Calculations on YScAl2 intermetallic in P4/mmm with DFT (r2SCAN) yield an average imaginary part of the interband relative permittivity (800–2500 nm) of 21. Calculations on Ca3LaIr2 intermetallic in C2/m with DFT (r2SCAN) yield a principal EFG component V_zz at the La site of 6.35 ×10²¹ V/m², a (V_xx − V_yy)/V_zz at the La site of 0.23, an abs(C_Q) for La of 31.6 MHz and a highest NQR transition frequency for La of 6.74 MHz. With DFT (r2SCAN), we obtain for ScMgZr2 intermetallic in P4mm an optical reflectivity R at 450 nm of 55 %, an optical reflectivity R at 550 nm of 59 %, an optical reflectivity R at 633 nm of 61 % and an optical reflectivity R at 650 nm of 61 %. With DFT (r2SCAN), we obtain for Y2Ni6B (yttrium nickel boride) in Fm-3m a shortest Ni–B bond length of 2.03 Å and a shortest Y–Ni bond length of 2.75 Å. With DFT (r2SCAN), we obtain for BaPd2In4 intermetallic in Pnma a plasma frequency of 3.75 eV, a √⟨v_F²⟩ of 6.00 ×10⁵ m/s, a product of resistivity and mean free path of 22.1 ×10⁻¹⁶ Ω m², a smallest principal plasma frequency of 2.58 eV, a Drude plasma energy (maximum over directions) of 5.07 eV and a resistivity × MFP along the best axis of 12.6 ×10⁻¹⁶ Ω m². Calculations on Mg2Ag2Zn15 in R-3m with DFT (r2SCAN) yield a real dielectric function ε_1(633 nm) of -17 and an imaginary relative permittivity (2nk) at 633 nm of 34. Calculations on Li4Cu3Mn(PO4)4 in Pm with r²SCAN+U yield a 2p orbital population per O atom (occupied states) of 5.1 and an O 2p-band center vs. VBM (occupied states) of -4.32 eV. With DFT (r2SCAN), we obtain for SrLaPd5Ge2 (strontium lanthanum palladium germanide) in P4/mmm an optical reflectivity R at 450 nm of 41 %, an optical reflectivity R at 550 nm of 49 %, an optical reflectivity R at 633 nm of 55 % and an optical reflectivity R at 650 nm of 56 %. With r²SCAN shifted to the HSE06 gap, we obtain for TaVRu2Sb2 (tantalum vanadium ruthenium antimonide) in Pm a RI at 589 nm (along b) of 6.56, a n (λ = 589 nm, E nearly ⊥ ab) of 6.60 and a refractive index for 589 nm light polarised at an angle of 4° to the a-axis of 6.74. Calculations on LiCd2MoF8 (lithium cadmium molybdenum fluoride) in Cmmm with r²SCAN+U yield an average QTAIM atomic volume of Li of 3.4 Å³, an average QTAIM atomic volume of Cd of 14.3 Å³, an average QTAIM atomic volume of Mo of 13.0 Å³ and an average QTAIM atomic volume of F of 15.0 Å³. Calculations on SrSnV2O8 (strontium tin vanadium oxide) in C2/c with DFT (r2SCAN) yield a mean atoms-in-molecules (AIM) charge on Sr of 1.71 e, a mean atoms-in-molecules (AIM) charge on Sn of 2.66 e, a mean atoms-in-molecules (AIM) charge on V of 2.28 e and a mean atoms-in-molecules (AIM) charge on O of -1.11 e. With DFT (r2SCAN), we obtain for CdSiN2 in Pna21 an effective mass of electrons along the crystallographic b axis of 0.30 m_e, an electron mass parallel to the c-axis of 0.33 m_e and an electron effective mass along the a axis of 0.39 m_e. Calculations on Ca4DyO(BO3)3 in Cm with DFT (r2SCAN) yield a bulk modulus B_0 of 110 GPa. With DFT (r2SCAN), we obtain for Nd2Cu2O5 (neodymium copper oxide) in Pbam a ΔH_f of -2.3 eV per atom. Calculations on RbNp2F7 (rubidium neptunium fluoride) in Cmmm with DFT (r2SCAN) yield a cell volume per atom of 20 Å3/atom. Calculations on C3H4N4O2 in P21/c with hybrid DFT (HSE06) yield a calculated minimum vertical gap between the valence and conduction bands of 6.33 eV and a calculated electronic band gap E_g with SOC included of 6.33 eV. With r²SCAN+rVV10 shifted to the HSE06 gap, we obtain for Tl2ErYS4 (thallium erbium yttrium sulfide) in P2/m a static refractive index n(0) of 2.57, an ion-clamped dielectric constant of 6.61, a refractive index at 589 nm of 2.74, a long-wavelength refractive-index anisotropy of 0.089, a birefringence (λ = 589 nm) of 0.110 and a photon energy hν at the 1 per micron onset of direct absorption of 3.34 eV. With r²SCAN+rVV10, we obtain for TlSrYCl6 (thallium strontium yttrium chloride) in P-31c an average QTAIM atomic volume of Tl of 33.1 Å³, an average QTAIM atomic volume of Sr of 19.1 Å³, an average QTAIM atomic volume of Y of 13.9 Å³ and an average QTAIM atomic volume of Cl of 36.3 Å³. With DFT (r2SCAN), we obtain for Ca2Co2Ir3B4 in Fmmm a shortest Co–B bond length of 1.99 Å, a shortest Ir–B bond length of 2.17 Å and a shortest Ca–B bond length of 2.83 Å. Calculations on C14H13N3O4S2 in P-1 with r²SCAN+rVV10 yield an electron effective mass at 9° from [1−10] of 1.6 m_e, an electron effective mass at 16° from [110] of 8.3 m_e and a m_e* at 17° from the ab-plane normal of 9.7 m_e. With DFT (r2SCAN), we obtain for Y3Ir2Au intermetallic in P4/mmm an abs(m_spin) on Ir (SOC) of 0.24 μ_B. With DFT (r2SCAN), we obtain for Ca2Au3Sb (calcium gold antimonide) in Fmmm an average QTAIM atomic volume of Ca of 14.2 Å³, an average QTAIM atomic volume of Au of 28.5 Å³ and an average QTAIM atomic volume of Sb of 31.3 Å³. Calculations on LuAu3Al7 intermetallic in R-3c with DFT (r2SCAN) yield a calculated electronic band gap E_g with SOC included of 0.00 eV. With r²SCAN+U, we obtain for MnFe2(PO4)2·2H2O in P-1 an effective mass of electrons of 17.00 m_e.